DFT results

## hydroxylated monoclinic ZrO2(-111), with 4.5 bridging OH per nm², F atom (bonded to Xe) of intact adsorbed XeF2, coverage 0.75 per nm²
r2SCAN on r2SCAN+rVV10 geometries results
remark: at best metastable, as a reacted form is lower
ground-state Bader charge of F: -0.57 e

## fluorine-passivated Si(100)-2×1 surface with a single F on every dimer atom, F atom (bonded to Si of the surface; one of 3 alike) of reacted NF3 (split into N (on Si) and 3 × F (on Si)), 0.85 nm⁻² coverage
r2SCAN on r2SCAN+rVV10 geometries results
remark: other products may be lower
ground-state Bader charge of F: -0.82 e
Bader charge of F with the core hole (hole charge included): 0.01 e
change in adsorbate Bader electron population from the ground state to the core-hole state (overestimates electron transfer): 0.17
spread of initial-state F 1s binding-energy shifts over like sites (maximum minus minimum): 0.32 eV

## hydroxylated (1̄11) face of monoclinic-phase HfO₂ bearing 2.3 terminal and 2.3 bridging OH groups per square nanometer, F atom (bonded to C) of intact adsorbed CH2F2, 0.76 nm⁻² coverage
r2SCAN on r2SCAN+rVV10 geometries results
ground-state Bader charge of F: -0.67 e
Bader charge of F with the core hole (hole charge included): 0.07 e
change in adsorbate Bader electron population from the ground state to the core-hole state (overestimates electron transfer): 0.09